Simulation summary

Fe2SnI8 in C2/m, no. 12 | r²SCAN+U+rVV10 | site-averaged Fe spin moment (incl. induced contributions) 5 μ_B
La4AgAl in P21/m, no. 11 | r2SCAN meta-GGA | density ρ 6.23 g cm⁻³ | bulk modulus 36.5 GPa